When O* on the Co monolayer of Co/Rh/Ru(0001) with -4% applied strain is calculated with the mean of r2SCAN and BEEF-vdW (remark: may be unconverged), the work function shift at 1/4 ML coverage is 0.55 eV.